Simulation summary

## HfGeBr₄Cl₂ [P1, No. 1]
DFT (r2SCAN) results
cell volume per atom: 32.5 A^3/atom

## Mg₃SiB₂O₁₂C₂ [C2, No. 5]
BSE on r2SCAN results
X-ray linear dichroism (XLD) at the boron K edge: 27.90 Mb

## CdGa2SnSb4 [I-4]
hybrid DFT (HSE06) results
calculated minimum direct energy gap: 0.24 eV

## MnCaSi₂O₆ [C2/c, No. 15]
r2SCAN+U results
shear modulus: 58 GPa
modulus of elasticity: 147 GPa

## titanium technetium silicide TiTc₂Si [Fm-3m, No. 225], (110) facet
DFT (r2SCAN) results
electron work function: 4.53 eV

## magnesium beryllium sulfide MgBeS₂ [Pna2₁, No. 33], (210) facet
DFT (r2SCAN) results
surface energy γ: 0.56 J/m²

## MgBa₃Te₂S₃ [P6₃/m, No. 176], (31-40) facet
r2SCAN+rVV10 results
surface energy γ: 0.46 J/m²

## titanium tin oxide Ti₂SnO₅ [Cmcm, No. 63]
DFT (r2SCAN) results
net spin moment: 0.00 μB per atom